Calculated properties

- perovskite CaTiO3 with 3 La for Ca and 3 Al for Ti in 8 formula units, one quasi-random cell, stress-free: PBEsol (remark: not checked against measurements; the perovskite cell's tilts and polarity may come from its cation order) energy relative to 0.625 perovskite CaTiO3 + 0.375 perovskite LaAlO3 51.9 meV per formula unit